Formula & Case & Theory & Remark & Vertical charge transition level (charge -2 to -1) above the valence-band maximum of 4H-SiC [eV] & E_relax after vertical transition (-2 → -1) [eV] & ΔQ between the relaxed geometries of charge states -1 and -2 [amu^½ Å] \\
\hline
C interstitial near the SiO2/4H-SiC(1-100) interface & in a-SiO2, 0.6 Å from interface 2, nearest neighbours 1 O + 1 Si (q = +2) and 3 Si (q = -2) & HSE06 & one site in one model; one charge is only metastable; includes a wider rearrangement of the stack; its rebonding leaves an atom further out short of a bond; the defect moves or rebonds away from this site; this method missed its lab check; includes rebonding & 1.68 & 1.90 & 12.0 \\